{"formula": "monoclinic InAl₃Ga₂N₆", "sg": "#8", "xc": "r2SCAN meta-GGA", "average nearest-neighbor distance around Ga (CN = 4) [Å]": 1.968, "average nearest-neighbor distance around Al (CN = 4) [Å]": 1.887}